{"formula": "AsAlO₃", "sg": "R3m, no. 160", "case": "at 6 GPa", "xc": "GW (G0W0@PBE)", "calculated energy band gap [eV]": 5.3}
{"formula": "NaMgAs", "sg": "P4/nmm", "case": "-0.75% biaxial strain in the (001) plane", "xc": "r2SCAN+rVV10", "calculated smallest direct gap [eV]": 1.739}
{"formula": "LaAgO₂", "sg": "R-3m, no. 166", "xc": "optB88-vdW", "volume per atom [Å³ per atom]": 20}
{"formula": "wurtzite CuCl", "sg": "P6₃mc, no. 186", "case": "biaxially strained by -1.5% in the (0001) plane", "xc": "PET-OMat-S (machine-learned potential)", "softest optical mode frequency at q = 0 (negative if unstable) [1/cm]": 30.68}
{"formula": "MgY₂S₄", "sg": "P-6m2, no. 187", "xc": "DFT-PBE", "elastic Debye temperature θ_D [K]": 190.1}
{"formula": "SrCaO2", "sg": "R-3m", "xc": "DFT-PBE", "volume per atom [Å³ per atom]": 16}
{"formula": "BaSrMnWO₆", "sg": "F-43m, no. 216", "case": "at 4 GPa", "xc": "DFT-PBEsol", "remark": "doubtful", "volume per atom [Å³ per atom]": 12}
{"formula": "GeTe", "case": "sheet", "xc": "optB88-vdW", "VBM depth below vacuum [eV]": 4.2}